NbNiGe(001) surface (Pnma), outermost layer Nb, subsurface Ge by r2SCAN => work function 4.12 eV
YRu2RhB2(110) surface (Cmmm), outermost layer B, subsurface RuRh by r2SCAN => work function 5.28 eV
Cu2CdSnTe3S(010) surface (Cm), outermost layer Cu, subsurface 2 Te by r²SCAN+rVV10 => work function 5.36 eV
Cu4NiSi2S7 (P1), (1-21) surface, ending in 5 S (out of 7 S) over Cu4NiSi2 by r2SCAN => work function 5.27 eV
Sr2ScGeSe5(001) surface (Cmc21), outermost layer a half layer of Sr, subsurface Se and Sr by r²SCAN+rVV10 => work function 4.52 eV
Y6GaAl2(101) surface (Immm), outermost layer Y, subsurface Ga by r2SCAN => work function 3.25 eV
La6SnP4 (Cmcm), (100) surface, ending in La6SnP4 over La6SnP4 by r²SCAN+rVV10 => work function 2.83 eV
Ni2HfGa(111) surface (Fm-3m), outermost layer Hf, subsurface Ni by r2SCAN => work function 2.92 eV